DFT results

Q: What does HSE06 hybrid DFT give for BaCrSeO6 [C2]?
A: The calculated maximum gap around the Fermi energy is 2.598 eV, the calculated occupied-unoccupied gap is 2.598 eV and the maximum site-projected spin moment is 2.026 Bohr magnetons.

Task: estimate the r2SCAN+rVV10 result for ordered MgGe0.5Si0.5N2 [Pmn2_1, #31].
Answer: calculated maximum gap around the Fermi energy 3.063 eV and calculated occupied-unoccupied gap 3.063 eV

Task: estimate the DD-r2SCANH result for Lu substituting for Ca in Na3Ca3AlSb4 [P63mc] (1 in 12).
Answer: calculated maximum gap around the Fermi energy 0.550 eV and maximum site-projected spin moment 0.100 Bohr magnetons

Q: What does HSE06 hybrid DFT give for CaSr2P2O8 [R-3m, #166]?
A: The calculated maximum gap around the Fermi energy is 7.423 eV and the calculated occupied-unoccupied gap is 7.423 eV.